Q: What does DFT-PBE give for Sn<sub>3</sub>N<sub>4</sub> in P31c?
A: The mean electron mass is 0.10 m_e.